With r2SCAN+rVV10, we obtain for the 10-cation-layer free-standing (110) slab of NaCl-type ZnO (Fm-3m) (clean surface) (remark: not checked against measurements; the k-mesh can miss a band edge) an electron affinity (from the bulk band edge, mean of both faces) of 4.05 eV. Calculations on 7.6×10²⁰ cm⁻³ Sn-doped SiC (polytype 3C, F-43m, C-site dopant fraction 1.56%) (without spin-orbit coupling, periodic arrangement of neutral dopant atoms, undoped bulk r2SCAN cell dimensions) with r²SCAN (remark: not checked against measurements) yield a shift of the valence band edge on doping (aligned at the host's cores) of -0.135 eV, a spectral weight kept by the valence band edge of 83 %, a share of the valence band edge on Sn of 1.5 %, a shift of the conduction band edge on doping (aligned at the host's cores) of -0.020 eV, a spectral weight kept by the conduction band edge of 97 % and a share of the conduction band edge on Sn of 1.9 %. Calculations on the elementary step CH$_3$C(N)NCO* + * → CH$_3$CN* + NCO* on Cu(111) with harmonic transition-state theory on RPBE//rev-vdW-DF2 yield a log10 of the forward rate constant in s⁻¹ (200 °C) of 7.1, a log10 of the forward rate constant in s⁻¹ (300 °C) of 8.2, a log10 of the forward rate constant in s⁻¹ (400 °C) of 9.0 and a log10 of the backward rate constant in s⁻¹ (300 °C, per site at unit coverages) of 4.2. Calculations on fluorine on oxygen's site in a stack of monoclinic ZrO$_2$(010) sandwiched between TiN(001) electrodes (interface #1, 9.8 Å from the electrode's outermost atomic layer, in the monoclinic phase of ZrO$_2$, CN = 3 (Zr), 9.2×10¹³/cm²) with r²SCAN (remark: one site in one model; the oxide holds a little charge at the Fermi level) yield a charge state at the electrode's Fermi level of 1 e. With PBEsol + Landauer transport, we obtain for the CsCl-type NiAl Σ3 (112)[1-10] symmetric tilt boundary with interstitial O (number of solute atoms per unit GB area = 4.98 nm⁻²) (remark: the same calculation in r2SCAN missed its lab check on pure metals' clean boundaries) a specific resistance added to the clean boundary's of 0.588 fΩ m², a specific resistance of 0.869 fΩ m², a mean electron reflection probability of 47.7 % and a Landauer conductance per area of 0.5489 ×10¹⁵ S/m². With LAK on r2SCAN geometries, we obtain for an O atom (bonded to 1 In and 2 Ga; 3.40 Å from the defect) at interstitial H (charge -1; as a hydroxyl; nearest metals Ga at 2.4 Å, Ga at 2.5 Å, In at 2.6 Å, Ga at 2.7 Å and In at 2.9 Å) in amorphous oxide with a metal composition of In:Ga:Zn = 1:4:1 (remark: such values missed their lab check; a learned potential made the glass; metals trap two of the electrons, and in HSE06 such forms are almost never as stable as charge +1; includes a lasting rearrangement of the glass) a quadrupole coupling C_Q of ¹⁷O of 3.51 MHz. Calculations on the gas-phase reaction MoF6 + Si(NH2)4 → Mo(NHSi(NH2)3)F5 + HF (second reactant: a molecular model of an amino group; surface modeled: silicon nitride) with ωB97X-D3(BJ) yield an activation entropy at 298 K and 1 bar (from separated reactants, singlet path) of -153.2 J/(mol K) and a zero-point contribution to the activation enthalpy (from separated reactants, singlet path) of -3.8 kJ/mol. With r²SCAN, we obtain for La in place of Hf in a stack of (001) monoclinic HfO$_2$ between (001) TaC electrodes (interface #1, 8.4 Å from the electrode's outermost atomic layer, in the monoclinic phase of HfO$_2$, CN = 7 (O), 7.5×10¹³/cm²) (remark: one site in one model; not checked against measurements) a formation energy at the electrode's Fermi level (against double hcp La and hcp Hf) of 0.18 eV. Calculations on an O atom (bonded to 3 Ga; 3.65 Å from the defect) at an O vacancy (charge +2; the missing O was bonded to 3 Ga; nearest metals Ga at 1.9 Å, Ga at 2.1 Å, Ga at 2.3 Å, Ga at 3.0 Å and Ga at 3.1 Å) in amorphous Ga$_2$O$_3$ (a-Ga$_2$O$_3$) with LAK on r2SCAN geometries (remark: such values missed their lab check; a learned potential made the glass; includes a lasting rearrangement of the glass) yield a quadrupole coupling C_Q of ¹⁷O of 4.87 MHz. With r2SCAN+rVV10, we obtain for the reaction O-H* + acetone → O-(acetone·H)* on amorphous Al2O3 with 7.2 OH per nm² (1.11 nm² cell) (remark: this method missed its lab check on barriers; one patch of a glass that a learned potential made; the slab has a lower form) a transition-state energy (relative to the separated reactants) of 0.00 eV. Calculations on cyclo[C(C)CCHC(CC)CHCH](ads) → CCHC(CC)CHCHCC(ads) on Ru(0001) with harmonic transition-state theory on rev-vdW-DF2 (remark: this method missed its lab check on barriers) yield a log10 of the forward rate constant in s⁻¹ (200 °C) of 2.4, a log10 of the forward rate constant in s⁻¹ (300 °C) of 4.3, a log10 of the forward rate constant in s⁻¹ (400 °C) of 5.8 and a log10 of the backward rate constant in s⁻¹ (300 °C) of 3.0. With transition-state theory on HSE06-D3(BJ)//r2SCAN+rVV10, we obtain for the reaction MoCl5 → MoCl4* + Cl* (opening one of the surface's Si-O bonds) on dried amorphous SiO2, with strained, exposed Si and 1.4 free OH per nm² (1.45 nm² cell, gas at 10 Pa) (remark: r2SCAN+rVV10 missed its lab check on sticking probabilities; an upper limit; no saddle was found; one patch of a glass that a learned potential made; the slab has a lower form) a log10 of the reaction probability per collision (250 °C) of 0.0.